Relaxed structures from a DFT study of N on Ge's site at the 30° Shockley partial in Ge (Fd-3m)

They can include metastable forms and reference structures, such as a clean host or a free molecule. Learned potentials proposed many of the starting structures, and made any amorphous part.

The defect in the dipole's cell (Ge575N, net moment 1 μB), relaxed in r2SCAN:
576
Lattice="21.4749 -19.7064 0.976 20.3655 19.7064 -0.8394 0 0 16.0607" pbc="T T T"
Ge 12.512 9.426 -0.336
Ge 28.781 10.227 -0.293
Ge 17.224 6.147 -0.163
Ge 26.5 6.957 -0.189
Ge 19.524 9.419 -0.152
Ge 26.475 9.406 -0.2
Ge 14.846 10.256 -0.224
Ge 14.865 12.734 -0.208
Ge 21.95 2.86 -0.051
Ge 17.28 3.688 -0.093
Ge 24.254 3.682 -0.078
Ge 24.193 6.137 -0.136
Ge 19.546 6.96 -0.134
Ge 21.844 10.234 -0.147
Ge 21.85 12.693 -0.119
Ge 17.211 13.526 -0.131
Ge 24.166 13.511 -0.145
Ge 17.263 15.987 -0.056
Ge 24.201 15.969 -0.08
Ge 19.606 16.811 -0.029
Ge 19.764 -0.415 0.086
Ge 15.201 0.403 0.075
Ge 22.07 0.404 0.061
Ge 12.935 -0.433 0.155
Ge 12.97 -2.905 0.287
Ge 26.906 -2.851 0.276
Ge 29.336 -6.937 0.43
Ge 10.748 -6.309 0.457
Ge 31.668 -6.081 0.533
Ge 10.74 -3.901 0.458
Ge 31.693 -3.581 0.485
Ge 8.414 -7.042 0.577
Ge 6.138 -2.898 0.698
Ge 34.05 -2.816 0.899
Ge 6.197 -0.412 0.868
Ge 3.941 0.429 0.963
Ge 41.253 -0.421 1.092
Ge 38.956 0.42 1.146
Ge 4.229 2.887 1.198
Ge 6.599 3.687 1.28
Ge 34.243 -0.37 1.365
Ge 6.646 6.155 1.368
Ge 34.552 3.776 1.509
Ge 34.58 6.21 1.544
Ge 8.995 6.942 1.58
Ge 11.346 10.273 1.643
Ge 32.255 2.987 1.742
Ge 13.711 6.137 1.748
Ge 29.965 6.983 1.66
Ge 29.949 9.427 1.686
Ge 9.594 -0.655 1.795
Ge 11.434 2.809 1.754
Ge 13.755 3.67 1.834
Ge 27.666 6.155 1.812
Ge 16.039 6.965 1.825
Ge 16.025 9.431 1.799
Ge 25.314 10.225 1.818
Ge 25.311 12.675 1.843
Ge 18.461 2.865 1.94
Ge 25.417 2.868 1.938
Ge 20.775 3.682 1.945
Ge 27.704 3.706 1.882
Ge 20.713 6.139 1.884
Ge 23.027 6.955 1.872
Ge 23.001 9.41 1.858
Ge 18.357 10.239 1.852
Ge 18.371 12.701 1.879
Ge 20.698 13.518 1.898
Ge 25.578 0.414 2.023
Ge 20.747 15.977 1.969
Ge 23.071 16.805 1.952
Ge 16.295 -0.42 2.134
Ge 23.274 -0.413 2.063
Ge 30.098 -0.383 2.063
Ge 11.746 0.38 2.135
Ge 18.596 0.409 2.091
Ge 18.759 -16.819 2.195
Ge 21.082 -15.988 2.171
Ge 21.133 -13.528 2.245
Ge 21.077 -3.687 2.21
Ge 16.425 -2.877 2.225
Ge 23.391 -2.868 2.216
Ge 16.522 -12.686 2.308
Ge 23.461 -12.708 2.263
Ge 16.525 -10.237 2.332
Ge 23.48 -10.246 2.296
Ge 18.837 -9.418 2.292
Ge 25.81 -9.43 2.345
Ge 18.817 -6.963 2.279
Ge 25.802 -6.965 2.326
Ge 14.174 -6.17 2.345
Ge 21.131 -6.144 2.269
Ge 14.131 -3.714 2.291
Ge 28.093 -3.675 2.327
Ge 28.13 -6.141 2.409
Ge 9.58 -3.013 2.432
Ge 30.412 -2.812 2.409
Ge 32.246 0.643 2.416
Ge 30.492 -10.276 2.512
Ge 11.896 -9.469 2.453
Ge 11.883 -7.028 2.477
Ge 32.844 -6.945 2.576
Ge 7.255 -6.224 2.603
Ge 7.274 -3.783 2.651
Ge 35.192 -6.16 2.782
Ge 7.564 0.37 2.801
Ge 35.246 -3.695 2.874
Ge 37.609 -2.894 2.949
Ge 2.826 -0.427 2.96
Ge 0.544 0.418 3.013
Ge 37.886 -0.435 3.168
Ge 35.633 0.406 3.268
Ge 7.795 2.819 3.271
Ge 35.698 2.89 3.452
Ge 10.173 6.079 3.625
Ge 33.428 7.016 3.569
Ge 10.169 3.581 3.686
Ge 31.1 3.886 3.706
Ge 31.092 6.29 3.692
Ge 12.509 6.937 3.727
Ge 12.514 9.422 3.68
Ge 28.787 10.237 3.72
Ge 26.503 6.969 3.826
Ge 26.477 9.419 3.817
Ge 14.852 10.237 3.8
Ge 14.878 12.705 3.823
Ge 14.952 2.854 3.886
Ge 28.871 2.891 3.88
Ge 17.274 3.684 3.926
Ge 24.252 3.686 3.94
Ge 17.216 6.148 3.856
Ge 24.198 6.141 3.879
Ge 19.542 6.959 3.884
Ge 19.522 9.42 3.866
Ge 21.844 10.236 3.87
Ge 21.854 12.696 3.898
Ge 17.216 13.514 3.894
Ge 24.175 13.514 3.87
Ge 24.217 15.973 3.934
Ge 28.912 0.422 4.041
Ge 21.951 2.864 3.965
Ge 17.275 15.973 3.974
Ge 19.609 16.806 3.997
Ge 19.802 -0.411 4.09
Ge 26.647 -0.41 4.094
Ge 15.083 0.401 4.124
Ge 22.101 0.41 4.067
Ge 22.22 -16.817 4.167
Ge 17.633 -15.976 4.226
Ge 24.559 -15.988 4.193
Ge 17.6 -3.694 4.234
Ge 24.566 -3.693 4.25
Ge 19.903 -2.867 4.207
Ge 12.772 -0.456 4.233
Ge 17.671 -13.52 4.293
Ge 24.618 -13.526 4.273
Ge 19.986 -12.7 4.264
Ge 26.958 -12.715 4.341
Ge 19.995 -10.241 4.296
Ge 15.368 -9.42 4.35
Ge 22.314 -9.424 4.3
Ge 15.348 -6.97 4.341
Ge 22.296 -6.966 4.287
Ge 24.617 -6.152 4.317
Ge 17.654 -6.148 4.288
Ge 12.974 -2.904 4.309
Ge 26.88 -2.859 4.292
Ge 13.069 -10.261 4.433
Ge 26.985 -10.244 4.367
Ge 29.335 -6.946 4.443
Ge 29.324 -9.431 4.49
Ge 10.701 -6.175 4.481
Ge 31.672 -6.091 4.542
Ge 10.684 -3.712 4.49
Ge 31.687 -3.596 4.482
Ge 8.406 -7.024 4.593
Ge 6.181 -2.936 4.709
Ge 6.381 -0.465 4.826
Ge 34.077 -2.852 4.873
Ge 4.072 0.403 4.945
Ge 32.315 0.646 4.984
Ge 34.459 -0.42 5.249
Ge 41.255 -0.429 5.15
Ge 38.989 0.42 5.21
Ge 4.248 2.873 5.207
Ge 6.611 3.675 5.277
Ge 6.653 6.147 5.373
Ge 34.587 3.78 5.479
Ge 34.594 6.217 5.548
Ge 32.289 3.006 5.619
Ge 8.999 6.937 5.591
Ge 29.938 7.044 5.721
Ge 29.938 9.471 5.729
Ge 11.344 10.27 5.657
Ge 11.403 2.791 5.785
Ge 13.7 6.125 5.769
Ge 27.659 6.159 5.831
Ge 16.031 6.957 5.85
Ge 16.022 9.427 5.827
Ge 25.313 10.225 5.837
Ge 13.738 3.652 5.854
Ge 27.707 3.703 5.882
Ge 20.717 6.14 5.899
Ge 23.03 6.954 5.888
Ge 23.001 9.409 5.875
Ge 18.355 10.236 5.873
Ge 18.372 12.699 5.904
Ge 25.306 12.673 5.867
Ge 20.7 13.518 5.918
Ge 30.271 -0.352 5.98
Ge 18.466 2.866 5.955
Ge 25.414 2.87 5.957
Ge 20.776 3.683 5.961
Ge 20.751 15.978 5.991
Ge 23.078 16.807 5.968
Ge 16.336 -0.419 6.105
Ge 23.226 -0.416 6.114
Ge 18.63 0.412 6.081
Ge 25.511 0.415 6.091
Ge 18.764 -16.813 6.21
Ge 21.084 -15.981 6.191
Ge 21.07 -3.689 6.23
Ge 16.433 -2.875 6.234
Ge 23.381 -2.871 6.236
Ge 21.136 -13.522 6.264
Ge 16.533 -12.679 6.314
Ge 23.461 -12.701 6.282
Ge 16.529 -10.23 6.346
Ge 23.482 -10.239 6.312
Ge 18.84 -9.415 6.309
Ge 18.814 -6.962 6.3
Ge 25.808 -6.958 6.34
Ge 21.127 -6.145 6.288
Ge 14.139 -3.712 6.314
Ge 28.105 -3.658 6.335
Ge 11.575 0.354 6.258
Ge 11.896 -9.458 6.441
Ge 25.813 -9.424 6.362
Ge 11.888 -7.023 6.442
Ge 14.182 -6.165 6.354
Ge 28.139 -6.13 6.417
Ge 30.436 -2.794 6.406
Ge 30.492 -10.282 6.526
Ge 32.838 -6.95 6.591
Ge 7.252 -6.24 6.637
Ge 9.548 -3.005 6.583
Ge 7.254 -3.799 6.706
Ge 35.187 -6.17 6.797
Ge 35.237 -3.708 6.881
Ge 2.869 -0.424 6.948
Ge 7.385 0.408 6.926
Ge 37.596 -2.893 6.962
Ge 0.574 0.414 7.028
Ge 37.83 -0.429 7.193
Ge 9.525 -0.651 7.256
Ge 35.571 0.432 7.279
Ge 7.76 2.843 7.306
Ge 35.681 2.904 7.454
Ge 10.164 6.085 7.645
Ge 33.429 7.027 7.57
Ge 10.151 3.589 7.709
Ge 31.142 3.782 7.672
Ge 31.123 6.218 7.677
Ge 12.504 6.939 7.744
Ge 12.511 9.424 7.696
Ge 26.497 6.964 7.845
Ge 26.473 9.412 7.835
Ge 28.782 10.227 7.767
Ge 14.845 10.254 7.825
Ge 14.966 2.853 7.899
Ge 28.883 2.89 7.881
Ge 17.28 3.688 7.941
Ge 17.224 6.147 7.871
Ge 24.192 6.138 7.901
Ge 19.546 6.96 7.9
Ge 19.524 9.419 7.884
Ge 21.845 10.234 7.888
Ge 14.864 12.732 7.856
Ge 21.85 12.693 7.917
Ge 17.208 13.526 7.914
Ge 24.167 13.511 7.89
Ge 29.061 0.434 8.004
Ge 21.948 2.861 7.985
Ge 24.25 3.684 7.958
Ge 17.258 15.989 7.997
Ge 24.201 15.968 7.957
Ge 19.602 16.811 8.016
Ge 19.767 -0.412 8.13
Ge 26.752 -0.403 8.072
Ge 15.203 0.403 8.107
Ge 22.073 0.407 8.115
Ge 22.226 -16.819 8.181
Ge 17.626 -15.978 8.237
Ge 24.567 -15.993 8.2
Ge 19.899 -2.868 8.227
Ge 12.936 -0.432 8.186
Ge 17.667 -13.52 8.305
Ge 24.621 -13.53 8.284
Ge 19.983 -12.7 8.281
Ge 19.996 -10.242 8.312
Ge 22.316 -9.423 8.317
Ge 22.301 -6.963 8.302
Ge 17.646 -6.145 8.307
Ge 24.623 -6.147 8.33
Ge 17.594 -3.689 8.253
Ge 24.572 -3.687 8.262
Ge 12.971 -2.904 8.319
Ge 26.89 -2.856 8.301
Ge 26.962 -12.724 8.352
Ge 26.985 -10.251 8.381
Ge 13.055 -10.237 8.444
Ge 15.365 -9.422 8.365
Ge 15.339 -6.973 8.36
Ge 29.323 -9.434 8.503
Ge 29.329 -6.949 8.455
Ge 10.749 -6.308 8.493
Ge 10.741 -3.9 8.492
Ge 31.671 -3.597 8.487
Ge 8.416 -7.042 8.624
Ge 31.664 -6.092 8.556
Ge 6.139 -2.902 8.733
Ge 34.051 -2.864 8.871
Ge 6.196 -0.415 8.908
Ge 3.939 0.426 9.01
Ge 34.367 -0.43 9.217
Ge 41.233 -0.422 9.175
Ge 38.926 0.412 9.25
Ge 32.216 0.623 9.196
Ge 4.227 2.885 9.235
Ge 6.598 3.686 9.313
Ge 6.645 6.155 9.4
Ge 34.576 3.778 9.489
Ge 34.586 6.212 9.55
Ge 8.994 6.941 9.612
Ge 32.285 2.983 9.657
Ge 29.981 6.955 9.74
Ge 11.344 10.272 9.673
Ge 9.596 -0.656 9.824
Ge 11.434 2.809 9.785
Ge 13.711 6.137 9.779
Ge 27.67 6.155 9.84
Ge 16.024 9.43 9.84
Ge 29.958 9.407 9.751
Ge 13.754 3.67 9.865
Ge 27.712 3.707 9.883
Ge 20.714 6.137 9.918
Ge 16.038 6.964 9.861
Ge 23.028 6.954 9.907
Ge 23.002 9.409 9.892
Ge 18.355 10.241 9.887
Ge 25.315 10.224 9.854
Ge 18.368 12.703 9.919
Ge 25.313 12.674 9.877
Ge 20.696 13.518 9.934
Ge 18.462 2.863 9.974
Ge 25.427 2.864 9.966
Ge 20.775 3.681 9.98
Ge 20.743 15.977 10.009
Ge 23.068 16.805 9.988
Ge 23.295 -0.413 10.121
Ge 30.216 -0.388 10.071
Ge 18.594 0.408 10.129
Ge 25.609 0.413 10.092
Ge 18.752 -16.822 10.222
Ge 21.077 -15.99 10.204
Ge 21.081 -3.685 10.246
Ge 16.293 -0.421 10.168
Ge 11.747 0.381 10.165
Ge 21.13 -13.53 10.28
Ge 16.527 -12.686 10.328
Ge 23.458 -12.709 10.296
Ge 23.479 -10.246 10.328
Ge 18.839 -9.417 10.323
Ge 18.819 -6.962 10.312
Ge 21.133 -6.142 10.302
Ge 14.131 -3.715 10.325
Ge 28.094 -3.674 10.347
Ge 16.425 -2.878 10.258
Ge 23.397 -2.867 10.253
Ge 16.528 -10.236 10.36
Ge 25.809 -9.431 10.376
Ge 25.802 -6.965 10.355
Ge 14.174 -6.171 10.379
Ge 28.131 -6.142 10.432
Ge 30.419 -2.827 10.426
Ge 30.49 -10.276 10.544
Ge 11.899 -9.472 10.49
Ge 11.883 -7.031 10.513
Ge 9.581 -3.013 10.465
Ge 32.835 -6.947 10.605
Ge 7.257 -6.225 10.645
Ge 7.276 -3.785 10.687
Ge 35.165 -6.119 10.833
Ge 7.572 0.372 10.832
Ge 35.188 -3.63 10.931
Ge 37.564 -2.872 10.986
Ge 2.818 -0.428 11.009
Ge 0.531 0.417 11.073
Ge 37.686 -0.404 11.249
Ge 7.798 2.821 11.302
Ge 35.348 0.442 11.353
Ge 35.665 2.896 11.462
Ge 33.432 6.977 11.593
Ge 10.17 3.583 11.717
Ge 31.169 3.664 11.748
Ge 10.174 6.081 11.656
Ge 31.145 6.129 11.738
Ge 12.511 9.426 11.711
Ge 12.509 6.94 11.758
Ge 26.481 9.412 11.849
Ge 28.793 10.223 11.768
Ge 14.845 10.253 11.833
Ge 14.951 2.854 11.917
Ge 28.87 2.901 11.887
Ge 17.217 6.143 11.886
Ge 24.202 6.138 11.912
Ge 19.54 6.958 11.915
Ge 26.509 6.96 11.859
Ge 19.523 9.418 11.896
Ge 21.844 10.235 11.901
Ge 14.861 12.73 11.858
Ge 21.856 12.694 11.928
Ge 17.202 13.53 11.925
Ge 24.176 13.512 11.901
Ge 21.958 2.861 11.997
Ge 17.273 3.681 11.958
Ge 24.262 3.682 11.97
Ge 17.246 15.994 12.005
Ge 24.22 15.972 11.964
Ge 19.588 16.81 12.028
Ge 19.805 -0.415 12.126
Ge 26.793 -0.401 12.137
Ge 22.106 0.406 12.107
Ge 29.098 0.469 12.073
Ge 22.211 -16.817 12.203
Ge 24.553 -15.988 12.227
Ge 19.901 -2.871 12.239
Ge 15.078 0.4 12.155
Ge 17.616 -15.987 12.25
Ge 17.655 -13.531 12.322
Ge 24.615 -13.527 12.306
Ge 19.975 -12.704 12.296
Ge 19.992 -10.244 12.328
Ge 22.315 -9.422 12.332
Ge 22.303 -6.962 12.319
Ge 17.65 -6.156 12.32
Ge 24.629 -6.142 12.349
Ge 17.597 -3.7 12.266
Ge 24.585 -3.682 12.284
Ge 12.973 -2.906 12.34
Ge 26.911 -2.85 12.326
Ge 12.768 -0.458 12.263
Ge 26.955 -12.716 12.373
Ge 26.982 -10.245 12.398
Ge 15.363 -9.439 12.381
Ge 15.345 -6.985 12.374
Ge 13.066 -10.291 12.464
Ge 29.319 -9.433 12.522
Ge 29.324 -6.95 12.472
Ge 10.701 -6.179 12.515
Ge 10.684 -3.715 12.522
Ge 31.647 -3.632 12.503
Ge 8.41 -7.033 12.633
Ge 31.657 -6.115 12.574
Ge 6.182 -2.931 12.739
Ge 33.94 -2.732 12.918
Ge 6.392 -0.462 12.854
Ge 4.088 0.405 12.971
Ge 41.179 -0.423 13.187
Ge 4.25 2.875 13.236
Ge 38.88 0.427 13.258
Ge 6.612 3.678 13.307
Ge 33.934 -0.202 13.378
Ge 6.655 6.149 13.404
Ge 34.53 3.655 13.525
Ge 34.538 6.126 13.582
Ge 9 6.94 13.622
N 32.252 0.683 13.699
Ge 32.275 2.615 13.7
Ge 29.978 6.958 13.747
Ge 11.344 10.275 13.69
Ge 11.403 2.791 13.815
Ge 13.7 6.125 13.798
Ge 16.022 9.425 13.849
Ge 29.956 9.409 13.755
Ge 13.737 3.653 13.885
Ge 27.723 3.693 13.916
Ge 20.716 6.138 13.928
Ge 27.67 6.144 13.861
Ge 16.031 6.956 13.875
Ge 23.029 6.953 13.916
Ge 23.001 9.407 13.903
Ge 18.354 10.237 13.898
Ge 25.313 10.22 13.866
Ge 18.371 12.701 13.924
Ge 25.307 12.67 13.895
Ge 20.7 13.519 13.942
Ge 30.558 -0.191 14.01
Ge 18.466 2.863 13.983
Ge 25.428 2.864 13.985
Ge 20.778 3.682 13.989
Ge 20.75 15.978 14.011
Ge 23.077 16.807 13.991
Ge 16.329 -0.423 14.133
Ge 23.265 -0.418 14.137
Ge 18.62 0.409 14.108
Ge 25.571 0.409 14.107
Ge 18.735 -16.811 14.248
Ge 21.066 -15.981 14.223
Ge 21.13 -13.52 14.296
Ge 16.49 -12.737 14.349
Ge 23.46 -12.694 14.312
Ge 23.49 -10.227 14.344
Ge 18.822 -9.439 14.34
Ge 18.806 -6.978 14.33
Ge 21.122 -6.153 14.319
Ge 14.136 -3.719 14.344
Ge 21.072 -3.694 14.26
Ge 16.428 -2.88 14.264
Ge 23.386 -2.873 14.266
Ge 11.575 0.355 14.288
Ge 16.506 -10.273 14.378
Ge 25.825 -9.404 14.393
Ge 25.833 -6.927 14.373
Ge 14.179 -6.174 14.384
Ge 28.165 -3.583 14.372
Ge 30.535 -2.702 14.448
Ge 11.899 -9.477 14.471
Ge 11.887 -7.038 14.472
Ge 28.174 -6.081 14.452
Ge 30.492 -10.278 14.557
Ge 32.832 -6.944 14.625
Ge 9.548 -3.003 14.613
Ge 7.249 -6.231 14.662
Ge 7.254 -3.793 14.733
Ge 35.163 -6.11 14.817
Ge 35.182 -3.618 14.906
Ge 37.559 -2.872 14.993
Ge 2.874 -0.423 14.957
Ge 0.58 0.418 15.025
Ge 7.392 0.411 14.952
Ge 37.658 -0.402 15.231
Ge 9.528 -0.65 15.287
Ge 7.763 2.845 15.334
Ge 35.334 0.472 15.368
Ge 35.656 2.916 15.534
Ge 33.424 6.992 15.61
Ge 10.153 3.591 15.739
Ge 31.167 3.628 15.723
Ge 10.166 6.086 15.675
Ge 31.149 6.108 15.714
Ge 12.505 6.941 15.774
Ge 14.966 2.853 15.928
Ge 28.865 2.888 15.941
Ge 29.136 0.451 16.004
Ge 26.811 -0.402 16.094
Ge 22.224 -16.817 16.205
Ge 24.565 -15.989 16.226
Ge 17.611 -15.979 16.284
Ge 17.655 -13.525 16.344
Ge 24.622 -13.526 16.312
Ge 19.974 -12.702 16.312
Ge 19.993 -10.244 16.342
Ge 22.315 -9.422 16.347
Ge 22.304 -6.962 16.331
Ge 17.64 -6.153 16.335
Ge 17.591 -3.695 16.281
Ge 24.582 -3.682 16.291
Ge 19.895 -2.871 16.254
Ge 26.964 -12.72 16.381
Ge 26.989 -10.245 16.411
Ge 15.357 -9.439 16.395
Ge 15.334 -6.985 16.389
Ge 24.628 -6.142 16.361
Ge 13.049 -10.263 16.475
Ge 29.326 -9.425 16.534
